Simulation summary

## P substituting for Co at the coincidence interface of B20 CoSi(001) with Ta-terminated WC-type TaN(0001), substituting for Co 1.1 Å from the interface plane, one solute atom per 1.54 nm², matched at 8:21 surface cells, rotated by 0°, TaN strained by -0.5% and -1.5%
r2SCAN results
remark: not checked against measurements; an idealized interface, with no sites tried inside the TaN; r2SCAN probably overstates its magnetism; a lower, rearranged form isn't counted; the host has moments that may be an artifact; the interface was relaxed in a higher electronic state
segregation energy E_seg (zero: solute substituting in bulk CoSi, negative: bound): -2.64 eV

## hydroxylated monoclinic HfO2(-111), with 2.3 terminal OH and 2.3 bridging OH per nm², reaction OH* + NH3 → NH2* + H2O (surface group's replacement), computational cell spanning 1.31 nm^2
r2SCAN+rVV10 results
remark: not checked against measurements; no saddle was found; the barrier may be largely the molecule's release from another site
E(TS) − E(adsorbed reactants): 2.25 eV

## gaseous Cu(dmap)2, name: bis(1-dimethylamino-2-propoxo)copper
binary-encounter-Bethe (BEB) theory on G0W0 levels//ωB97X-D3(BJ) results
remark: not checked against measurements
k_ion (Maxwellian electrons, k_BT = 2 eV): 1.2e-15 m³/s
k_ion (Maxwellian electrons, k_BT = 3 eV): 8.3e-15 m³/s
k_ion (Maxwellian electrons, k_BT = 5 eV): 5.1e-14 m³/s
k_ion (Maxwellian electrons, k_BT = 10 eV): 2.6e-13 m³/s

## perovskite cell of 8 BaTiO3 units with co-substitution of 4 Ba by Sr and 4 Ti by Zr, one SQS realization, zero-stress geometry, s.g. P1
r2SCAN+rVV10 results
remark: not checked against measurements
average distance from Zr to its bonded neighbors: 2.081 Å
shortest Zr–X bond (X = any bonded atom): 2.026 Å
effective coordination number (ECoN) of Zr: 5.9
maximum displacement of zirconium atoms from their ideal sites: 0.06 Å
maximum displacement of oxygen atoms from their ideal sites: 0.42 Å

## amorphous phase of In-Ga-Zn-O with 3:2:1 cation stoichiometry, O atom (bonded to 4 In; 3.46 Å from the defect) at an O vacancy (charge +2; the missing O was bonded to 4 In; nearest metals In at 2.2 Å, In at 2.4 Å, In at 2.5 Å, In at 2.5 Å and In at 3.0 Å)
LAK on r2SCAN geometries results
remark: such values missed their lab check; a learned potential made the glass
¹⁷O NMR quadrupolar coupling parameter C_Q: -2.25 MHz

## β-carborundum, Ru incorporated on the Si sublattice, 3C polytype, charge +1, spin 1/2, about D2d symmetry, nucleus: Si with 4 C at 1.88 to 1.89 Å, 5.35 Å from the atom with the most spin, mean of 4 alike
PBEsol on HSE06 geometries results
N↑ − N↓ in the atom's Voronoi cell: 0.001 electrons

## step IrF6* + H* → IrF5* + HF* on Ir(211) with a preadsorbed H coverage of 5.5 nm⁻², periodic surface cell of 1.09 square nanometres
rev-vdW-DF2 results
remark: this method missed its lab check on clean surfaces' barriers; only an estimate, as no saddle converged
energy barrier measured from the isolated adsorbed reactants: 0.80 eV

## Al3Hf (I4/mmm, No. 139), freestanding 0.45 nm (101) film, D022, 5 layers thick, both faces Al-terminated, termination plane 0.90 Å over the next Al layer
r2SCAN results
relaxed interlayer distance between layers 1 and 2 from the top: 0.674 Å
relaxed interlayer distance between layers 2 and 3 from the top: 0.960 Å
relaxed interlayer distance between layers 3 and 4 from the top: 0.960 Å

## a-Ga-Zn-O (cation ratio Ga:Zn = 1:5), O atom (bonded to 4 Zn at 1.95 to 2.03 Å), quenched, defect-free, sample ID 5
r2SCAN with semicore states results
remark: such values missed their lab check; a learned potential made the glass; the sign means little, as η is near 1
¹⁷O NMR quadrupolar coupling parameter C_Q: 1.70 MHz

## amorphous phase of In-Ga-Zn-O with 2:3:1 cation stoichiometry, In atom (bonded to 5 O; 3.53 Å from the defect) at interstitial H (charge -1; as H on metal; nearest metals Ga at 1.7 Å, Zn at 1.7 Å, Ga at 2.5 Å, In at 3.5 Å and In at 3.6 Å)
r2SCAN results
remark: not checked against measurements; a learned potential made the glass; usually not the lowest form at this charge; includes a lasting rearrangement of the glass; without the cell's charged background, about 0.2 eV higher per unit of positive charge; with the core hole its sign may differ
initial-state ΔBE(In 1s) vs. the In mean in the defect-free film: -0.31 eV
initial-state chemical shift of the In 1s XPS binding energy from the same atom's defect-free value: 0.00 eV

## pristine α-Al2O3(0001), reaction AlCl3(TMEDA)* + 3 H* (on O) → Al vacancy holding 3 H + AlCl3(TMEDA)(g) (TMEDA = tetramethylethylenediamine) at a top Al atom (originally bonded to 3 O), in-plane supercell area: 1.37 nm2
ωB97M-V//r2SCAN+rVV10 results
remark: not checked against measurements; a state may be metastable
E_des of the etch product: 3.58 eV

## the gas-phase protolysis AlH(CH3)2 + (CH3)3CNH2 → AlH((CH3)3CNH)(CH3) + CH4
CCSD(T)//ωB97X-D3(BJ) results
enthalpy change from reactants to products at 298 K: -102.5 kJ mol⁻¹

## C-type yttrium(III) oxide, pair made of N incorporated on the O sublattice and N incorporated on the O sublattice, charge -1, spin 1/2, about C2 symmetry, nucleus: Y with 2 N at 2.25 to 2.26 Å and 4 O at 2.30 to 2.35 Å, 2.25 Å from the atom with the most spin
DD-PBE0 on HSE06 geometries results
remark: this charge is never the stable one
N↑ − N↓ in the atom's Voronoi cell: -0.022 electrons

## galena (lead sulphide), Nb incorporated on the Pb sublattice
r2SCAN+rVV10 results
nearest-neighbor Nb-S distance (charge state +3): 2.49 Å
off-centre displacement of the Nb atom at charge +3: 0.00 Å

## I adatom on Si-terminated IrSi(011) (b < a < c setting) with 8.3 I nm⁻² preadsorbed, periodic surface cell of 1.57 square nanometres
rev-vdW-DF2 results
remark: the layer rearranges into a higher form than its reference, and a lower one may exist
net charge of the adsorbed species by Bader analysis: -0.35 e
adsorption-induced work function change: -0.05 eV
highest adsorbate normal-mode frequency (harmonic approximation): 94 cm-1

## a-InGaZnO4, In atom (neighbours O at 2.12, 2.13, 2.14, 2.16, 2.19 and 2.24 Å; nearest metal Zn at 3.05 Å; 2.8 Å from the defect) at interstitial H (charge +1; as a hydroxyl; nearest metals Ga at 2.3 Å, In at 2.5 Å, Zn at 2.5 Å, In at 2.8 Å and In at 3.4 Å)
HSE06 ΔSCF on r2SCAN geometries results
remark: not checked against measurements; a learned potential made the glass; includes a lasting rearrangement of the glass; without the cell's charged background, about 0.2 eV higher per unit of positive charge
In 3d XPS binding energy shift vs. the mean over In atoms in the defect-free film: -0.65 eV

## gas-phase addition MoO2(acac)2 + HI → MoO(acac)2(OH)I, acac: acetylacetonate
transition-state theory with Eckart tunneling on ωB97M-V//ωB97X-D3(BJ) results
remark: not checked against measurements; may be far slower at low pressure
log10(k_∞/k_coll) at 100 °C: -13.6
log10(k_∞/k_coll) at 200 °C: -11.8
log10(k_∞/k_coll) at 300 °C: -10.6
log10(k_∞/k_coll) at 400 °C: -9.7

## SiO2 on the {0001} faces of 4H-SiC, C atom (bonded to 1 N at 1.47 Å and 3 Si at 1.87 to 1.90 Å; bonded to the added N; 0.7 Å into the 4H-SiC from the interface at the C face (000-1) of 4H-SiC) at a C dangling bond (backed by three Si) with added NH2 (charge 0; 0.6 Å into the amorphous SiO2 from the interface at the C face (000-1) of 4H-SiC) in a stack
PBEsol ΔSCF on HSE06 geometries results
remark: atoms' shifts narrowly missed their lab check; one small model of the interface
ΔBE (C 1s, same atom, with defect minus without): 0.70 eV
initial-state contribution to the C 1s core-level shift relative to the same atom without the defect: 0.81 eV
contribution of final-state screening to the carbon 1s XPS shift compared with the same atom without the defect: -0.11 eV

## protolytic elimination of HCl from TiCl3I + HI to form TiCl2I2 in the gas phase
transition-state theory with Eckart tunneling on r2SCAN-D4//ωB97X-D3(BJ) results
remark: the same calculation in ωB97M-V missed its lab check on rates
log10 rate constant (cm3 molecule-1 s-1, 100 °C, high-P limit): -20.6
log10 rate constant (cm3 molecule-1 s-1, 200 °C, high-P limit): -19.0
log10 rate constant (cm3 molecule-1 s-1, 300 °C, high-P limit): -18.0
log10 rate constant (cm3 molecule-1 s-1, 400 °C, high-P limit): -17.2

## a-Ga-Zn-O (cation ratio Ga:Zn = 2:1), O atom (bonded to 3 Ga; 2.93 Å from the defect) at interstitial H (charge +1; as a hydroxyl; nearest metals Ga at 2.3 Å, Ga at 2.6 Å, Ga at 2.7 Å, Ga at 3.1 Å and Ga at 3.3 Å)
LAK on r2SCAN geometries results
remark: such values missed their lab check; a learned potential made the glass; includes a lasting rearrangement of the glass
¹⁷O NMR quadrupolar coupling parameter C_Q: 5.19 MHz

## wet-etch cleavage of the Si–P bond of SiH2(OH)–PH2 (Si:P cluster model) by NH2O⁻(aq), associative attack at 1 molar etchant, with 3 more water molecules included explicitly
PBE0-D3(BJ)/SMD//B3LYP-D4 results
remark: this method missed its lab check; the change with temperature is unreliable
log10 k (Eyring, per bond, k in s⁻¹, 80 °C, 1 M etchant): 7.5

## M-phase (P21/c) Hf0.5Zr0.5O2 (001) film with 6 layers of metal ions and vacuum on both sides, 2×1 cell with Hf and Zr in alternating planes, unpassivated surfaces, 2 Sc replacing Hf and 1 O vacancy per 53-Å² cell, dopants in the outer cation layer at the side with the lower vacuum level before doping
r2SCAN+rVV10 results
remark: this method missed its lab check
ΔE_seg from the slab center, negative if favorable: -0.805 eV per Sc

## gas-phase reaction Ir[MeC(NMe)2](CO)2 + NH2 → Ir(CH3NC(CH2)NCH3)(CO)2 + NH3, Me-amd: N,N'-dimethylacetamidinate
ωB97X-D3(BJ) results
Δ‡S at 298 K and 1 bar (doublet PES, referenced to separated reactants): -143.1 J/(mol K)
ΔZPE‡ (doublet, relative to separated reactants): -1.7 kJ mol⁻¹

## Al vacancy near the interface of pseudomorphic Al0.25Ga0.75N on GaN(0001), d = 1.6 Å from interface 1 into Al0.25Ga0.75N, the Ga face (0001) of GaN against Al0.25Ga0.75N, 4-fold N coordination
HSE06 results
remark: one site in one model; the defect moves or rebonds away from this site; this method missed its lab check
Hubbard U of the defect level, U_eff, with q = +3 as the middle charge state: 0.93 eV